DFT results

r2SCAN+U predicts that Mg6Mo2O9 in P-31m has a total magnetic moment per atom of 0.00 Bohr magnetons per atom.
PBEsol predicts that tetragonal Ti$_2$CrAl$_5$ in P4/mmm, tetragonal has a total magnetic moment per atom of 0.00 Bohr magnetons per atom.
r2SCAN predicts that orthorhombic PbHfF$_6$ in Cmme, orthorhombic has a total magnetic moment per atom of 0.00 Bohr magnetons per atom.
r2SCAN+U predicts that monoclinic InTi$_2$RuO$_5$ in Pm, monoclinic has a total magnetic moment per atom of 0.00 Bohr magnetons per atom.
r2SCAN+U predicts that monoclinic Ni$_2$InAlO$_5$ in C2/m, monoclinic (remark: the magnetic order is undecided) has a total magnetic moment per atom of 0.11 Bohr magnetons per atom.
r2SCAN gives tetragonal HfNbSi$_2$ in I4/mmm, tetragonal a total magnetic moment per atom of 0.00 Bohr magnetons per atom.
HSE06 gives rhombohedral RbBaNiIrO$_6$ in R-3m, rhombohedral a total magnetic moment per atom of 0.00 Bohr magnetons per atom.
r2SCAN+rVV10 predicts that klockmannite CuSe in P63/mmc has a total magnetic moment per atom of 0.00 Bohr magnetons per atom.
r2SCAN gives orthorhombic CuNiO$_3$ in Cmmm, orthorhombic a total magnetic moment per atom of 0.00 Bohr magnetons per atom.
r2SCAN gives monoclinic Li$_2$CrNbV$_2$O$_8$ in C2/c, monoclinic (remark: the magnetic order is undecided) a total magnetic moment per atom of 0.00 Bohr magnetons per atom.
r2SCAN gives orthorhombic Mn$_4$Nb$_8$O$_7$ in Cmmm, orthorhombic a total magnetic moment per atom of 0.00 Bohr magnetons per atom.
r2SCAN predicts that cubic Co$_2$FeAl in Fm-3m, cubic has a total magnetic moment per atom of 1.25 Bohr magnetons per atom. Experimentally, Co2FeAl (Fm-3m) has a saturation moment per atom of 1.38 μB (at 4.2 or 5 K).